When a defect pair of a Na substitutional on Zn and a Li substitutional on Zn (Na_Zn–Li_Zn) in ZnO (charge -1, spin 1/2, about C1 symmetry, nucleus: Zn with 4 O at 1.95 to 1.99 Å, 1.99 Å from the atom with the most spin) is calculated with DD-PBE0 on HSE06 geometries, the quadrupole coupling constant of ⁶⁷Zn is 14.5 MHz and the Voronoi spin population of the atom is 0.006 electrons.